{"formula": "Nb3Fe2Au", "sg": "P4/mmm", "xc": "MS-PBEl", "magnetization M [μB/atom]": 0.27}